Computed values

With DFT (PBEsol), we obtain for Al2CuNiRu (I4mm, #107) a bulk resistivity × MFP, basal plane of 9.402 10⁻¹⁶ Ω m², a (ρλ)_c of 13.93 10⁻¹⁶ Ω m², a ν (Hill average) of 0.286, a longitudinal wave velocity of the polycrystalline aggregate of 6.422 km/s, a transverse wave speed c_T in a polycrystalline solid of 3.516 km/s and a θ_D from elastic constants of 505.3 K. With DFT (r2SCAN), we obtain for AgHf2Ti (P4/mmm, #123) a bulk resistivity × MFP, basal plane of 14.07 10⁻¹⁶ Ω m² and a (ρλ)_c of 23.37 10⁻¹⁶ Ω m².